DFT results

crystal & space group & system & theory & remark & result \\
\hline
Y2CuGe6 & Amm2 & - & PBEsol & - & volume 19 Å³ per atom \\
tricalcium divanadate (Ca3V2O8) & C2/m & -1.5% [010] uniaxial strain & PBEsol & - & volume 13 Å³ per atom \\
Cs2Ca2H2Cl3F & Cmme & - & PBEsol & - & calculated band gap 3.5 eV \\
Zr4CoSe8 & C2/m & - & r2SCAN & - & volume 23 Å³ per atom \\
ordered PdSe0.875S0.125 & P1 & external pressure of 4.5 GPa & r2SCAN & - & longest distance from Pd to its first shell of neighbours 2.460 Å; change in volume -3.769 % \\
arsenic(V) chloride (AsCl5) & C2/m & external pressure of 2 GPa & HSE06+D3 & - & longest distance from As to its first shell of neighbours 2.247 Å; change in volume -13.74 % \\
ordered MgSn0.5Si0.5N2 & I-42m & +1% [001] uniaxial strain & HSE06 & - & onset of strong absorption (10 per μm) 4.727 eV; reflectance at 589 nm 13.40 %; refractive index at 589 nm 2.155; extinction coefficient at 589 nm 0.000; refractive index at 193 nm 2.460; extinction coefficient at 193 nm 1.071 \\
ordered Ni3Sn0.25Si0.75 & P4/mmm & - & optB86b-vdW & - & density of states within about 0.4 eV of the Fermi level 0.659 states/eV per atom \\
CuAuSn & I4/mmm & +3.6% [100] uniaxial strain & HSE06 & - & volume 19 Å³ per atom \\
Ba2SrCdTe4 & Imma & ordered, space group Imma, 46% unlike pairs & LDA & doubtful: it includes the strain energy of another functional's geometry & formation energy -1.3 eV per atom \\
HfNi4S4 & I-42m & - & r2SCAN+rVV10 & - & formation energy -0.6 eV per atom \\
Pt2Si3 & P63/mmc & +1% uniaxial strain along [11-20] & LDA (VWN) & - & density of states within about 0.2 eV of the Fermi level 0.304 states/eV per atom \\